First-principles data

rVV10 gives TaHf₂Se₃Te₃ (Cm, #8) a DOS within ~0.2 eV of EF of 0.413 states/eV per atom.
HISS predicts that a (110)-oriented surface of Al₅CuRh₄ (P4/mmm, #123) (8.4 Å thick film) has a DOS within ~0.2 eV of EF of 0.302 states/eV per atom.